{"compound": "orthorhombic La3Si", "space_group": "No. 62", "method": "r²SCAN", "remark": "the magnetic order is undecided", "net magnetic moment [μB per atom]": 0.24}
{"compound": "orthorhombic CaO4Ti2", "space_group": "No. 63", "method": "r²SCAN", "net magnetic moment [μB per atom]": 0.00}
{"compound": "rhombohedral F3LiV", "space_group": "No. 161", "method": "Boltzmann equation in r2SCAN+U", "remark": "without scattering by spins", "ratio of the best direction's lattice thermal conductivity to the worst's at 300 K by the Boltzmann equation in r2SCAN+U": 1.10, "lattice thermal conductivity in its worst direction at 300 K by the Boltzmann equation in r2SCAN+U [W/(m K)]": 3.40, "mean lattice thermal conductivity in r2SCAN+U at 300 K [W/(m K)]": 3.51}
{"compound": "α-BeO", "method": "r²SCAN", "net magnetic moment [μB per atom]": 0.00}
{"compound": "TbS", "space_group": "Fm-3m", "method": "r²SCAN", "width of the clear window above the lowest plasmon [eV]": 0.00, "width of the hyperbolic range of photon energy [eV]": 0.00, "chroma C*": 27, "lightness L*": 92, "redness a*": -5, "yellowness b*": 27}
{"compound": "orthorhombic BaO6Pb2Sr", "space_group": "No. 26", "method": "HSE", "computed least direct gap [eV]": 1.09, "computed band gap with spin-orbit coupling [eV]": 1.07}
{"compound": "SrRhBi2", "space_group": "Immm", "method": "r2SCAN+rVV10", "shear modulus [GPa]": 24, "Young's modulus [GPa]": 65}
{"compound": "orthorhombic B2CoReW", "space_group": "No. 44", "system": "(121) surface plane, NSP calculation", "method": "r²SCAN", "surface energy [J/m²]": 3.31}
{"compound": "orthorhombic Ag2S4SnSr", "space_group": "No. 23", "method": "HSE", "computed band gap [eV]": 1.11}
{"compound": "Y5AuSe4", "space_group": "I4/m", "method": "Boltzmann equation in r2SCAN+rVV10", "share of the lattice thermal conductivity that is tunnelling between modes at 300 K by the Boltzmann equation in r2SCAN [%]": 1.23, "mean width of the phonons, as a share of their frequency, in r2SCAN with dispersion forces at 300 K [%]": 0.5}
{"compound": "Ni2AlGe3", "space_group": "C2221", "method": "GGA-PBEsol", "volume [Å³ per atom]": 14.2}
{"compound": "monoclinic CuF2", "method": "r2SCAN+U", "shear modulus [GPa]": 32, "Young's modulus [GPa]": 87}